First-principles data

Formula, Space group, System, Method, Remark, Result
beta-gallium oxide, -, "calcium substitutional on gallium complexed with a lithium substitutional on gallium (CaGa–LiGa), charge -2, spin 1/2, on the Ga site with 4 O at a mean 1.84 Å and the Ga site with 6 O at a mean 2.00 Å, about C1 symmetry, nucleus: Ga with 6 O at 1.93 to 2.03 Å, 1.93 Å from the atom with the most spin", r2SCAN on HSE06 geometries, -, ⁶⁹Ga nuclear quadrupole coupling eQV_zz/h 10.1 MHz; Voronoi spin population of the atom -0.007 electrons
wurtzite GaN, P63mc, "Mn on Ga's site next to interstitial N, charge +1, spin 2, about Cs symmetry, nucleus: Ga with 4 N at 1.89 to 1.91 Å, 3.54 Å from the atom with the most spin", hybrid DFT (HSE06), a state with opposed spins is lower; not HSE06's ground state, ⁶⁹Ga nuclear quadrupole coupling eQV_zz/h 36.8 MHz; nuclear quadrupole coupling asymmetry η 0.08; Voronoi spin population of the atom -0.009 electrons; PAW-sphere s spin population of the atom -0.004 electrons; site-projected net spin of p character (PAW sphere) -0.014 electrons; atomic d spin population ρd (PAW sphere) 0.002 electrons